Computed values

crystal & space group & functional & ρ [g/cc] & energy above the convex hull of competing phases [meV/atom] \\
\hline
Cr2P4O13 & P21/c & r2SCAN+U & 3.19 & -2 \\